Formula  Symmetry  Method  Electronic contribution to the dielectric constant from r2SCAN
ordered CuGaSe1.5S0.5  No. 5  r2SCAN  8.76
CuSbPoI2  No. 156  r2SCAN  11.56